First-principles data

crystal; system; method; remark; result
amorphous HfO₂ surface bearing 6.7 OH groups per nm²; "HfCl4 adsorbed on a full inhibitor layer of trimethoxy(propyl)silane (bound by Si(nPr)(OMe)3 + H* → SiC5H13O2* + CH4O; 2.5 per nm²), less one molecule per cell,, supercell area of 1.19 nm²"; rev-vdW-DF2//r2SCAN+rVV10; "not checked against measurements; includes a rearrangement of the surface; one patch of a glass that a learned potential made"; E_ads of the molecule (negative = bound) -1.47 eV
amorphous In-Ga-Zn oxide (In:Ga:Zn = 4:2:3); "Ga atom (bonded to 4 O; 2.84 Å from the defect) at interstitial H (charge -1; as H on metal; nearest metals In at 1.9 Å, In at 1.9 Å, Ga at 2.8 Å, Ga at 2.9 Å and In at 3.2 Å)"; r²SCAN; "not checked against measurements; a learned potential made the glass; usually not the lowest form at this charge; without the cell's charged background, about 0.2 eV higher per unit of positive charge; with the core hole its sign may differ"; "Ga 1s binding energy shift in the initial-state approximation, relative to the Ga mean in the pristine film 0.01 eV; initial-state gallium 1s core-electron binding energy minus that of the same atom without the defect -0.02 eV"
OH⁻-induced splitting of SiH₂(OH)-Ge(SiH₃)₃ (SiGe model cluster) at its Si–Ge bond under aqueous conditions; 3 extra explicit H2O, [etchant] = 1 M, direct route, no adduct; ωB97M-V/C-PCM//B3LYP-D4; "this method missed its lab check; the change with temperature is unreliable; ωB97M-V's barriers for Ge and SiGe are far above those from measured etch rates"; log10 of the per-bond transition state theory rate in s⁻¹ at 80 °C in 1 M etchant 4.4
cyclo[CH(SiI3)CHCHCHCH] adsorbed on Si-terminated hexagonal MoSi2(10-11); -; optB88-vdW//rev-vdW-DF2; the same calculation in rev-vdW-DF2 missed its lab check; "adsorption energy E_ads (negative = bound) -1.70 eV; formation energy relative to HI(g), SiH₄(g), CH₄(g) and H₂(g) 2.01 eV"